Task: estimate the r²SCAN with HSE06's shift result for GeAsTeSe glass (atomic ratio Ge:As:Te:Se = 41:20:31:8) (remark: a learned potential made the glass).
Answer: refractive index at 1550 nm 4.342

Task: estimate the r²SCAN with HSE06's shift result for non-crystalline Te<sub>40</sub>Sb<sub>39</sub>Si<sub>21</sub> (remark: a learned potential made the glass).
Answer: refractive index at 1550 nm 4.514

Task: estimate the r²SCAN with HSE06's shift result for GeSbTe glass (atomic ratio Ge:Sb:Te = 5:38:57) (remark: a learned potential made the glass).
Answer: refractive index at 1550 nm 4.929

Q: What does r²SCAN with HSE06's shift give for GeSbSe glass (atomic ratio Ge:Sb:Se = 9:32:59) (remark: a learned potential made the glass)?
A: The refractive index at 1550 nm is 3.153.